At the PBE+D3(BJ) level, a 2D sheet of VSnS<sub>2</sub>Se<sub>2</sub> (space group Pm) (2L) shows an electronic density of states near the Fermi level (within about 0.2 eV) of 0.455 states/eV per atom and a spin polarisation in the vicinity of the Fermi level of 51.95 %.